crystal; space group; case; functional; remark; result
LaAuSb2(100); P4/nmm; 4.4 Å thick; LDA; -; "mean distance to the nearest neighbour 2.822 Å; distance between the film's outermost nuclei 2.976 Å; shortest distance between two atoms 2.650 Å"
ZrC (zirconium carbide); -; (001) thin film, thickness of about 12 Å, with substitution of the outermost Zr by Ti; PBE; -; "mean distance to the nearest neighbour 2.204 Å; height between the outermost atoms 9.204 Å; distance from a replaced site to the nearest atom of the rest of the film 2.074 Å"
SnPtS4; P2/m; sheet, 2 layers; PBE+D3(BJ); -; "mean distance to the nearest neighbour 2.429 Å; height between the outermost atoms 8.155 Å; mean spacing of the layers 5.337 Å"
NaCl-type cesium iodide(001); -; 11.4 Å thick; PBEsol; -; "mean distance to the nearest neighbour 3.795 Å; distance between the film's outermost nuclei 7.624 Å; shortest distance between two atoms 3.778 Å"
MnFe; P4/mmm; (101) surface, 9.9 Å film; PBEsol; doubtful; "mean distance to the nearest neighbour 2.350 Å; distance between the film's outermost nuclei 7.795 Å; shortest distance between two atoms 2.329 Å"
CuZn(10-10); R-3m; 4.5 Å thick; PBEsol; -; "mean distance to the nearest neighbour 2.444 Å; distance between the film's outermost nuclei 4.185 Å; shortest distance between two atoms 2.435 Å"
SnZnSeTe(11-20); R3m; 8.1 Å thick; PBEsol; -; "mean distance to the nearest neighbour 2.553 Å; distance between the film's outermost nuclei 7.217 Å; shortest distance between two atoms 2.389 Å"
GeCSi4; P-1; (110) surface, 9.2 Å film; PBEsol; -; "mean distance to the nearest neighbour 2.004 Å; distance between the film's outermost nuclei 8.294 Å; shortest distance between two atoms 1.874 Å"
RuIr; P-6m2; (11-20) surface, 9.6 Å film; PBE; -; "mean distance to the nearest neighbour 2.610 Å; distance between the film's outermost nuclei 7.953 Å; shortest distance between two atoms 2.584 Å"
TaNbC2(11-20); R-3m; 7.9 Å thick; PBEsol; -; "mean distance to the nearest neighbour 2.141 Å; distance between the film's outermost nuclei 6.298 Å; shortest distance between two atoms 2.072 Å"
monoclinic nickel diphosphide(001); -; 14.5 Å thick; r²SCAN; -; "mean distance to the nearest neighbour 2.180 Å; distance between the film's outermost nuclei 13.41 Å; shortest distance between two atoms 2.133 Å"
TaNbFe4Al2(11-20); R-3m; 10.4 Å thick; PBE; doubtful; "mean distance to the nearest neighbour 2.504 Å; distance between the film's outermost nuclei 8.586 Å; shortest distance between two atoms 2.426 Å"
HfSnO4(010); P21/m; 3.5 Å thick; PBE; -; "mean distance to the nearest neighbour 1.995 Å; distance between the film's outermost nuclei 2.801 Å; shortest distance between two atoms 1.945 Å"
Ni3Zn2Ga; P4/mmm; (110) surface, 3.9 Å film; PBE; -; "mean distance to the nearest neighbour 2.444 Å; distance between the film's outermost nuclei 2.672 Å; shortest distance between two atoms 2.431 Å"
CdSb (cadmium antimonide); Pbca; (001) slab, 4.4 Å thick; PBE; -; "mean distance to the nearest neighbour 2.775 Å; distance between the film's outermost nuclei 2.308 Å; shortest distance between two atoms 2.775 Å"
příbramite (CuSbSe2); Pnma; (010) surface, 4.0 Å film; PBE; -; "mean distance to the nearest neighbour 2.414 Å; distance between the film's outermost nuclei 2.350 Å; shortest distance between two atoms 2.367 Å"
CoPtSi4(11-20); R-3m; 5.8 Å thick; PBE; -; "mean distance to the nearest neighbour 2.312 Å; distance between the film's outermost nuclei 4.015 Å; shortest distance between two atoms 2.269 Å"
β-tin nitride(0001); -; 3.4 Å thick; PBEsol; -; "mean distance to the nearest neighbour 2.012 Å; distance between the film's outermost nuclei 3.018 Å; shortest distance between two atoms 1.998 Å"
Ga3AsSb2(11-20); P3m1; 4.2 Å thick; PBEsol; -; "mean distance to the nearest neighbour 2.515 Å; distance between the film's outermost nuclei 2.865 Å; shortest distance between two atoms 2.419 Å"
NiCuSe2S2(110); P2/m; 11.6 Å thick; PBEsol; -; "mean distance to the nearest neighbour 2.267 Å; distance between the film's outermost nuclei 10.05 Å; shortest distance between two atoms 2.103 Å"
Ag2CuAl2(010); Immm; 5.9 Å thick; PBE; -; "mean distance to the nearest neighbour 2.652 Å; distance between the film's outermost nuclei 4.027 Å; shortest distance between two atoms 2.596 Å"
ZrNbCN; R3m; (11-20) surface, 9.6 Å film; PBEsol; -; "mean distance to the nearest neighbour 2.145 Å; distance between the film's outermost nuclei 7.968 Å; shortest distance between two atoms 2.062 Å"
tetragonal LaC2; I4/mmm; (110) surface, 16.8 Å film; PBE; -; "mean distance to the nearest neighbour 1.744 Å; distance between the film's outermost nuclei 14.02 Å; shortest distance between two atoms 1.288 Å"
MgO; -; (001) film, about 8 Å thick, with Zn for the outermost Mg; LDA; -; "mean distance to the nearest neighbour 2.081 Å; height between the outermost atoms 6.329 Å; distance from a replaced site to the nearest atom of the rest of the film 2.081 Å"
CrVO4 (chromium vanadate); I41md; (110) slab, 4.6 Å thick; PBE; -; "mean distance to the nearest neighbour 1.773 Å; distance between the film's outermost nuclei 4.148 Å; shortest distance between two atoms 1.718 Å"
MoSi(001); P213; 9.7 Å thick; PBEsol; -; "mean distance to the nearest neighbour 2.486 Å; distance between the film's outermost nuclei 7.966 Å; shortest distance between two atoms 2.434 Å"
TiSnSe4; C2/m; two-dimensional structure, 1L; PBE+D3(BJ); -; "mean distance to the nearest neighbour 2.598 Å; height between the outermost atoms 3.183 Å; lattice constant a 3.589 Å; lattice constant b 6.553 Å"
NiAs-type NiTe; P63/mmc; (10-10) surface, 13.8 Å film; PBEsol; -; "mean distance to the nearest neighbour 2.575 Å; distance between the film's outermost nuclei 12.42 Å; shortest distance between two atoms 2.525 Å"
Pd (palladium); -; (001) thin film, thickness of about 10 Å, with substitution of the outermost Pd by Pt; PBE; -; "mean distance to the nearest neighbour 2.762 Å; height between the outermost atoms 7.782 Å; distance from a replaced site to the nearest atom of the rest of the film 2.756 Å"
BeZnSe2(110); I-42d; 5.8 Å thick; PBE; -; "mean distance to the nearest neighbour 2.245 Å; distance between the film's outermost nuclei 4.370 Å; shortest distance between two atoms 2.159 Å"
ferroelectric LiTaO3; R3c; (11-20) surface, 10.4 Å film; PBE; -; "mean distance to the nearest neighbour 1.901 Å; distance between the film's outermost nuclei 9.816 Å; shortest distance between two atoms 1.797 Å"
BiSbSeTe2; P2/m; two-dimensional structure, number of layers: 2; r2SCAN+D3(BJ); -; "mean distance to the nearest neighbour 2.998 Å; height between the outermost atoms 17.43 Å; mean spacing of the layers 10.25 Å"